formula & symmetry & case & theory & remark & result \\
\hline
Al4PtRu3 & Pmmm & germanium on the aluminum site (next to 6 Al, 2 Pt and 6 Ru), 1/16 substitution & optB88-vdW & - & N(E) within ~0.4 eV of EF 0.456 states/eV per atom \\
C6CrNb4Zr & P2/m & neutral niobium vacancy defect (site 2 of 2), 24-atom simulation cell & PBEsol & not the ground state & N(E) within ~0.4 eV of EF 0.394 states/eV per atom; total spin moment ms of the cell 0.000 μ_B; maximum local spin moment 0.000 μ_B \\
Al4SrY & F-43m & neutral aluminum vacancy defect, 24-atom simulation cell & MS1 & - & N(E) within ~0.4 eV of EF 0.510 states/eV per atom \\
Sn5Si3C4Ge4 & Cm & - & mBEEF & - & N(E) within ~0.4 eV of EF 0.059 states/eV per atom \\
Co3Rh & R-3m & - & MGGAC & - & N(E) within ~0.4 eV of EF 0.786 states/eV per atom; spin polarisation in the vicinity of the Fermi level -60.37 %; maximum local spin moment 2.138 μ_B \\
CoCu2Pt & I-4m2 & - & r²SCAN & - & N(E) within ~0.4 eV of EF 0.618 states/eV per atom; spin polarisation in the vicinity of the Fermi level -53.72 %; maximum local spin moment 2.064 μ_B; ΔH_mix relative to PtCu3 (I4/mmm) and PtCo3 (I4/mmm) 90.23 meV/atom \\
MgPd2Y & P4/mmm & lead on the magnesium site, 1/8 substitution & mBEEF & - & N(E) within ~0.4 eV of EF 0.408 states/eV per atom \\
As3Se2 & R-3m & - & HSE06+D3(BJ) & - & N(E) within ~0.4 eV of EF 0.334 states/eV per atom \\
LaY4 & R-3m & neutral lanthanum vacancy defect, 35-atom simulation cell & r²SCAN & - & N(E) within ~0.4 eV of EF 1.574 states/eV per atom \\
Ag2BaBi2 & P-1 & - & HISS & - & N(E) within ~0.4 eV of EF 0.244 states/eV per atom \\
HfN4NbTa2 & P3m1 & - & r2SCAN+rVV10 & - & N(E) within ~0.4 eV of EF 0.229 states/eV per atom \\
Hf2MoPt & Fm-3m & zirconium on the hafnium site, Zr doping level: 25% & HSE06 & - & N(E) within ~0.4 eV of EF 0.294 states/eV per atom \\
CrB-type ScSi & - & gold on the scandium site, 1/14 substitution & PBEsol & - & N(E) within ~0.4 eV of EF 0.509 states/eV per atom \\
YSc6Se7S & P-4m2 & middle pair & LDA & - & N(E) within ~0.4 eV of EF 0.511 states/eV per atom \\
Ge2MgSrZn & I-4m2 & - & PBEsol & - & N(E) within ~0.4 eV of EF 0.331 states/eV per atom \\
Au4Ca3 & R-3 & - & HSE06 & - & N(E) within ~0.4 eV of EF 0.354 states/eV per atom \\
Al3Hf2Zr2 & Cmmm & - & r²SCAN & - & N(E) within ~0.4 eV of EF 0.510 states/eV per atom \\
Ag5Pt3 & P4/mmm & - & PBEsol & doubtful & N(E) within ~0.4 eV of EF 0.729 states/eV per atom \\
CaCuMg & Pbcm & - & SCAN+rVV10 & - & N(E) within ~0.4 eV of EF 0.484 states/eV per atom \\
CuPd2Sn & P4/mmm & arsenic on the tin site, 1/8 substitution & PBEsol & - & N(E) within ~0.4 eV of EF 0.500 states/eV per atom \\
SiTeV & P4/nmm & - & optPBE-vdW & - & N(E) within ~0.4 eV of EF 0.639 states/eV per atom \\
CoPt2Ni & Pmm2 & neutral Pt-on-Ni antisite, 32-atom cell & r2SCAN+rVV10 & - & N(E) within ~0.4 eV of EF 0.911 states/eV per atom; spin polarisation in the vicinity of the Fermi level -59.41 %; total spin moment ms of the cell 28.58 μ_B; maximum local spin moment 2.187 μ_B \\
CoRhTi4 & P4/mmm & - & optPBE-vdW & - & N(E) within ~0.4 eV of EF 0.868 states/eV per atom \\
AlS3Y4 & Cmmm & neutral aluminum vacancy defect, 32-atom simulation cell & r2SCAN+SOC & - & N(E) within ~0.4 eV of EF 0.391 states/eV per atom \\
Ga5Mg & R32 & - & HSE06 & - & N(E) within ~0.4 eV of EF 0.341 states/eV per atom \\
P3V5 & P63/mcm & neutral carbon interstitial defect, 32-atom simulation cell & PBEsol & - & N(E) within ~0.4 eV of EF 0.849 states/eV per atom \\
Sn5BiSe6 & C2/m & Al substituting for Sn (site 3 of 3), 1 in 20 & r²SCAN & doubtful: the cells may differ in a second way, such as a distortion that only some of them made, so their differences needn't come from the stated change & N(E) within ~0.4 eV of EF 0.224 states/eV per atom \\
A15 V3Si & Pm-3n & Ni substituting for V, 1 in 24 & r²SCAN & - & N(E) within ~0.4 eV of EF 1.005 states/eV per atom \\
Mo2Si10W3 & I4/mmm & antimony on the silicon site (site 2 of 5), Sb doping level: 10% & PBEsol & - & N(E) within ~0.4 eV of EF 0.221 states/eV per atom \\
C2N6Nb3Ti5 & Pm & antimony on the niobium site (next to 1 C and 5 N), 1/6 substitution & r²SCAN & - & N(E) within ~0.4 eV of EF 0.389 states/eV per atom \\
Ca5Ge3 & I4/mcm & antimony on the germanium site (8-fold site), 1/12 substitution & PBEsol & - & N(E) within ~0.4 eV of EF 0.401 states/eV per atom \\
SScTe & Cmcm & neutral tellurium antisite on the scandium site, 36-atom simulation cell & r²SCAN & - & N(E) within ~0.4 eV of EF 0.217 states/eV per atom \\